Calculated properties

10^18.5 cm⁻³ Li-doped Cu2O from growth at 900 °C and anion share 0.4 | VASP (PBEsol with hybrid band edges) | log10 of the number of compensating elementary charges per cm³: 19.09
crystal of WS2 with tantalum doping of 10^17.1 per cm³, thermally annealed at 425 °C following 600 °C growth at anion share 0.3 under hydrogen at 10^−3.5 bar | VASP (PBEsol with hybrid band edges) (remark: hydrogen from H2 or its compound with the anion, whichever gives it the lower chemical potential; an upper limit) | log10 of the number of compensating elementary charges per cm³: 12
10^19.8 cm⁻³ Nb-doped MoTe2 from growth at 550 °C and anion share 0.7 | Our DFT code (r2SCAN) (remark: an upper limit) | log10 of the number of compensating elementary charges per cm³: 12
10^19.25 cm⁻³ Na-doped SnS from growth at 250 °C and anion share 1 | Our DFT code (r2SCAN) (remark: an upper limit) | log10 of the number of compensating elementary charges per cm³: 12
800 °C-grown Ge with 10^19.92/cm³ Ga doping | VASP (PBEsol) (remark: an upper limit) | log10 of the number of compensating elementary charges per cm³: 12
GaAs with 33% AlAs, doped with 10^17.53 cm⁻³ Be, grown at 600 °C with anion share 0.42 | HSE (33% exact exchange) defect energies in mass action (remark: an upper limit) | log10 of the number of compensating elementary charges per cm³: 12
ZnTe, doped with 10^16.9 cm⁻³ Li, grown at 520 °C with anion share 1 | VASP (PBEsol) (remark: an upper limit) | log10 of the number of compensating elementary charges per cm³: 12
SnS grown at 200 °C with anion share 1, incorporating 35% SnSe and 10^18.62 sodium atoms per cm³ | Our DFT code (r2SCAN) (remark: an upper limit) | log10 of the number of compensating elementary charges per cm³: 12
10^20.7 cm⁻³ Nb-doped MoS2 from growth at 650 °C and anion share 0.3 | VASP (PBEsol) (remark: an upper limit) | log10 of the number of compensating elementary charges per cm³: 12
GaAs, doped with 10^17.6 cm⁻³ Be, grown at 600 °C with anion share 0.5 | HSE (33% exact exchange) defect energies with PBEsol corrections in mass action (remark: an upper limit) | log10 of the number of compensating elementary charges per cm³: 12
magnesium-doped CuGaO2 with a dopant concentration of 10^20.63 cm⁻³, annealed at 775 °C after growth at 1100 °C, an anion share of 1, a copper share of 1 and a hydrogen partial pressure of 10^−2 bar | Our DFT code (r2SCAN) (remark: hydrogen from H2 or its compound with the anion, whichever gives it the lower chemical potential) | log10 of the number of compensating elementary charges per cm³: 16.19
10^19.8 cm⁻³ Nb-doped WSe2 from growth at 600 °C and anion share 0.1 | HSE06 defect energies in mass action (remark: an upper limit) | log10 of the number of compensating elementary charges per cm³: 12
40% CuAlS2-alloyed CuGaS2:Zn (N_Zn = 10^15 cm⁻³, T_growth = 850 °C, anion share = 1, Cu share = 1) | VASP (PBEsol) | log10 of the number of compensating elementary charges per cm³: 17.15 | chemical-potential supersaturation: -1.40 eV
CuAlO2, doped with 10^20.3 cm⁻³ Mg, grown at 630 °C with anion share 0.6 and copper share 1 | VASP (PBEsol) (remark: an upper limit) | log10 of the number of compensating elementary charges per cm³: 12
10^16.3 cm⁻³ Na-doped SnSe from growth at 300 °C and anion share 1 | VASP (PBEsol with hybrid band edges) (remark: an upper limit) | log10 of the number of compensating elementary charges per cm³: 12
gallium-doped Ge–40% Si alloy grown at 900 °C with a dopant concentration of 10^17.2 cm⁻³ | VASP (PBEsol with hybrid band edges) (remark: an upper limit) | log10 of the number of compensating elementary charges per cm³: 12